hexagonal AuSn (0001)/monoclinic Sb2AsS2 (20-1) stack by r²SCAN+rVV10 (remark: this method failed a lab check: work of separation) → work of separation (WoS) 0.304 J m⁻²
P63/mmc Re(10-11) on I41/a CaWO4(001), fit 2 by r²SCAN+rVV10 → minimum atom–atom distance between film and substrate 2.01 Å, interfacial dipole 1.10 eV